Computed values

At the r2SCAN+rVV10 level, Sc<sub>3</sub>HfSb<sub>4</sub> (space group Cmmm, No. 65) shows a nearest neighbours (Hf–Sb) of 2.90 Å and a nearest neighbours (Sc–Sb) of 2.91 Å.
At the r²SCAN level, Ca<sub>2</sub>AlGeAs (space group P2<sub>1</sub>/m, No. 11) shows a nearest neighbours (Al–As) of 2.53 Å, a nearest neighbours (Al–Ge) of 2.58 Å and a nearest neighbours (Ca–As) of 2.92 Å.
According to r2SCAN+rVV10, Cs<sub>3</sub>TlCa<sub>2</sub>Cl<sub>9</sub> (space group P-3m1, No. 164) has a nearest neighbours (Ca–Cl) of 2.68 Å, a nearest neighbours (Tl–Cl) of 2.77 Å and a nearest neighbours (Cs–Cl) of 3.81 Å.
At the r²SCAN level, La<sub>2</sub>AgAu (space group Pmc2<sub>1</sub>, No. 26) shows a nearest neighbours (Ag–Au) of 3.02 Å, a nearest neighbours (La–Au) of 3.15 Å and a nearest neighbours (La–Ag) of 3.19 Å.
According to r2SCAN+rVV10, C<sub>14</sub>H<sub>20</sub>Co<sub>3</sub>N<sub>22</sub>O<sub>10</sub> (space group P-1, No. 2) has a nearest neighbours (O–H) of 1.00 Å, a nearest neighbours (C–H) of 1.08 Å, a nearest neighbours (N–N) of 1.15 Å, a nearest neighbours (C–O) of 1.25 Å, a nearest neighbours (C–N) of 1.32 Å and a nearest neighbours (Co–N) of 2.05 Å.
At the r²SCAN level, CaMgS2 (space group P4/mmm) shows a nearest neighbours (Ca–S) of 2.74 Å and a nearest neighbours (Mg–S) of 2.74 Å.
At the r²SCAN level, SrAu<sub>3</sub>Be (space group P4/nmm, No. 129) shows a nearest neighbours (Au–Be) of 2.27 Å and a nearest neighbours (Sr–Au) of 3.26 Å.
According to r²SCAN, Rh<sub>2</sub>Pt (space group Immm, No. 71) has a nearest neighbours (Rh–Rh) of 2.70 Å and a nearest neighbours (Rh–Pt) of 2.71 Å.